DFT results

Rh3P2 (C222), Bi substituting for P, 1 in 12 by r2SCAN -> density of states within about 0.4 eV of the Fermi energy 0.398 states/eV per atom
tetragonal Ni₂TiSi₃ (I4/mmm), (101) surface, 3.7 Å film by HSE06 (remark: doubtful) -> electron work function 4.6 eV
orthorhombic SnCu₂Sc₂ (Cmmm), (110) surface, 15.8 Å film by PBEsol -> surface formation energy 1.6 J m-2
tetragonal GaPd₁₂Mg₃ (P4/mmm), neutral point defect Vac_Pd (site 4 of 5), 32-atom cell by r2SCAN -> average nearest-neighbor outward relaxation at the defect site -0.037 Å, largest displacement of a host atom 0.077 Å
hexagonal CuYSi (P6̄m2) by HSE06 -> calculated E_gap 0.0 eV
tetragonal SnNb₈ (I4/mmm) by PBEsol (remark: without LO-TO splitting) -> maximum zone-center phonon frequency (no LO-TO splitting) 223 cm-1
orthorhombic GaIn₇P₄As₄ (Pmm2) by r2SCAN -> cell parameter a 8.403 Å, unit-cell edge length b 8.417 Å, length of lattice vector c 5.951 Å
orthorhombic NiCoSi₂ (Pmc2₁), (010) surface, 17.3 Å film by r2SCAN -> density of states within about 0.2 eV of the Fermi energy 0.367 states/eV per atom
tetragonal strontium copper oxychloride (I4/mmm) by r2SCAN -> density of states within about 0.4 eV of the Fermi energy 0.125 states/eV per atom
tetragonal AlZnCuNi (P4mm), neutral point defect Vac_Zn, 32-atom cell by r2SCAN -> density of states within about 0.4 eV of the Fermi energy 0.359 states/eV per atom
calcium metagermanate perovskite (Pnma), point defect Na_Ca, 1 in 8 by HSE06 -> substitution energy 5.9 eV
TiMo2, (110) film, about 11 Å thick, with Nb for the outermost Ti by r2SCAN -> electron work function 4.6 eV
tetragonal Ga₅PtRh₄ (P4/mmm), (101) surface, 8.6 Å film by r2SCAN -> surface formation energy 1.9 J m-2
orthorhombic MoTa₇ (Cmmm) by r2SCAN -> calculated E_gap 0.0 eV
monoclinic Cd₄BeSe₂S₃ (C2) by N12-SX -> calculated E_gap 2.3 eV
tetragonal Rh₉MoTa₂ (P4/mmm), neutral point defect Vac_Rh (site 2 of 4), 48-atom cell by r2SCAN -> density of states within about 0.4 eV of the Fermi energy 0.613 states/eV per atom